Computed values

| crystal | space group | method | remark | result |
|---|---|---|---|---|
| As2 K1 Mg2 Rb1 | P4mm | GGA-PBEsol | - | B_0 27 GPa |
| Ag2 F6 Pd1 | P-31m | GGA-PBEsol | doubtful | low-frequency dielectric constant 11.5 |